Simulation summary

Within r²SCAN+rVV10, ordered La4Sb1.5As1.5 in C2 is found to have a magnetisation of 0.036 T and a spin polarisation at Fermi level of -15 %. Within r2SCAN, NbRhPt14 in P4/mmm is found to have a magnetisation of 0.052 T and a spin polarisation at Fermi level of -7 %. Within r²SCAN+rVV10, Tl2BaPuCl8 in P2/m is found to have a magnetisation of 0.13 T. MnPd8Al2 in Immm was studied in r2SCAN, where its magnetisation equals 0.32 T and its spin polarisation at Fermi level equals 8 %. Within r2SCAN, Ti3Ge in Pm-3n is found to have a magnetisation of 0.30 T and a spin polarisation at Fermi level of 44 %. CaY12Ni6 in Im-3 was studied in r2SCAN, where its magnetisation equals 0.026 T and its spin polarisation at Fermi level equals 18 %. Within r²SCAN+U+rVV10, K3VCl6 in P2_1/c is found to have a magnetisation of 0.085 T. Within r²SCAN+U, TlInPuCl6 in Pc is found to have a magnetisation of 0.17 T.